DFT results

We ran GGA-PBEsol on V<sub>2</sub>BaO<sub>6</sub> [Pbam] and found that its lowest optical phonon at the zone centre (negative if imaginary) is 49.69 cm⁻¹.